Computed values

1. tantalum niobium nitride (TaNbN) (P3m1), C_N defect, sublattice concentration 1/9: PET-OMAD-S (machine-learned potential) substitutional energy 1.01 eV
2. TiSi (Cmmm), Zr substituting for Ti, 1 in 16: PET-MAD-S 1.6 (machine-learned potential) substitutional energy 0.17 eV
3. In2GaAlO6 (P-6m2), Zn substituting for Al, 1 in 4: DFT-PBEsol substitutional energy 5.53 eV
4. TiSiC₂ (R3m), N_C defect (next to 1 Si and 3 Ti), sublattice concentration 1/14: PET-OMat-S (machine-learned potential) substitutional energy -2.96 eV
5. rock-salt KCl (Fm-3m), Na substituting for K, 1 in 16: MACE-MPA-0 (machine-learned potential) substitutional energy 0.48 eV
6. H4NF (P63mc), Si substituting for N, 1 in 6: DFT (LDA) substitutional energy 7.03 eV
7. TiMo2TaS8 (Pmm2), As substituting for S (next to 1 Mo and 2 Ti), 1 in 32: rev-vdW-DF2 (remark: doubtful: it includes the strain energy of another functional's geometry) substitutional energy 2.14 eV
8. rocksalt NaF, Ag_Na defect, sublattice concentration 1/16: DFT-PBE (remark: doubtful: it includes the strain energy of another functional's geometry) substitutional energy 3.66 eV
9. vanadium hydride (V₂H) (C2/m), Bi_V defect, sublattice concentration 1/24: r²SCAN+rVV10 substitutional energy 1.14 eV
10. hafnium zirconium tantalum telluride (HfZrTa₂Te₈) (P2/m), Nb_Ta defect (site 2 of 2), sublattice concentration 1/4: DFT-PBE (remark: doubtful: it includes the strain energy of another functional's geometry) substitutional energy -0.36 eV
11. MoSSe (P-6m2), P substituting for Se, 1 in 8: r²SCAN+D3(BJ) substitutional energy 1.41 eV
12. strontium hafnium ruthenium oxide (Sr₂HfRuO₆) (I4/m), Pb_Sr defect, sublattice concentration 1/6: DFT-PBEsol (remark: doubtful) substitutional energy 4.29 eV
13. InGa4YN6 (P3m1), C substituting for N (site 3 of 6), 1 in 18: DFT-PBEsol substitutional energy 3.26 eV
14. Ti2Ru3RhAl2 (P4/mmm), Mn substituting for Rh, 1 in 4: DFT-PBEsol substitutional energy 1.28 eV
15. CaFCl (P6₃/mmc), Sc_Ca defect, sublattice concentration 1/8: DFT-PBE (remark: doubtful: it includes the strain energy of another functional's geometry) substitutional energy 2.30 eV
16. cobalt nickel silicide (Co₃NiSi₈) (Pm3̄m), Sn_Si defect, sublattice concentration 1/16: SCAN (remark: doubtful: it includes the strain energy of another functional's geometry) substitutional energy 1.71 eV
17. molybdenum tungsten selenide (MoWSe₄) (P3̄m1), As_Se defect (site 2 of 4), sublattice concentration 1/24: PBE+D3(BJ) substitutional energy 1.49 eV
18. Ga3AlSb4 (R3m), Ti substituting for Ga (site 1 of 3), 1 in 12: DFT-r2SCAN (remark: doubtful) substitutional energy 0.96 eV
19. molybdenum vanadium sulfide (Mo₃VS₈) (Pmm2), Re_Mo defect (site 1 of 3), sublattice concentration 1/6: PBE+D3(BJ) substitutional energy 1.13 eV
20. hafnium nitride (HfN) (P6₃/mmc), S_N defect, -3% (0001) epitaxial strain, dopant fraction 1/18: DFT-r2SCAN (remark: doubtful: it includes the strain energy of another functional's geometry) substitutional energy 3.68 eV
21. Mg₂SSe (R3m), Sb_Mg defect (next to 3 S and 1 Se), sublattice concentration 1/14: LAK (remark: doubtful: it includes the strain energy of another functional's geometry) substitutional energy 4.26 eV
22. IrRu (R-3m), Pt substituting for Ru, 1 in 16: DFT-PBEsol substitutional energy -0.05 eV
23. HfZrS2Se2 (P-3m1), Te substituting for S, 1 in 8: DFT (LDA) (remark: doubtful: it includes the strain energy of another functional's geometry) substitutional energy 1.35 eV
24. tin germanide (SnGe₇) (Amm2), Al_Sn defect, sublattice concentration 1/4: DFT-PBE substitutional energy -0.04 eV
25. Ba-Sr-Bi compound BaSrBi₆ (P4/mmm), Ca_Ba defect, sublattice concentration 1/4: DFT-PBE (remark: doubtful: it includes the strain energy of another functional's geometry) substitutional energy 0.50 eV
26. Cu2S (Cmcm), As substituting for S, 1 in 8: r²SCAN+SOC substitutional energy 1.17 eV
27. indium gallium oxide (InGa₃O₆) (R3), Ge_Ga defect (site 3 of 3), sublattice concentration 1/12: DFT-PBE (remark: doubtful: it includes the strain energy of another functional's geometry) substitutional energy 1.85 eV
28. Ru-Al compound Ru₂Al₃ (I4/mmm), Cd_Al defect (next to 9 Al and 5 Ru), sublattice concentration 1/27: optB88-vdW (remark: doubtful: it includes the strain energy of another functional's geometry) substitutional energy 2.53 eV
29. SiGe (R3̄m), Sn_Ge defect (next to 4 Ge), sublattice concentration 1/16: DFT-PBE substitutional energy 0.47 eV
30. platinum palladium silicide (PtPdSi) (I4̄m2), Au_Pt defect, +3% (001) epitaxial strain, dopant fraction 1/8: SevenNet-0 (machine-learned potential) substitutional energy 1.03 eV
31. ScOs2 (P63/mmc), Ti substituting for Sc, 1 in 12: MACE-MPA-0 (machine-learned potential) substitutional energy 0.59 eV
32. hafnium zirconium carbide (HfZrC₂) (R3̄m), Cl_C defect, sublattice concentration 1/14: DFT-PBEsol substitutional energy 0.01 eV